formula; system; functional; remark; binding energy to a neighbouring Ru vacancy (positive if they attract) [eV]
gallium in place of an ruthenium atom in amorphous Ru₅₀Zr₅₀; mean of the per-site values; PBEsol on r2SCAN geometries; "not checked against measurements; a learned potential made the glass; some hops differ from the host atom's; sites were chosen for an easy hop of the host's atom"; -0.09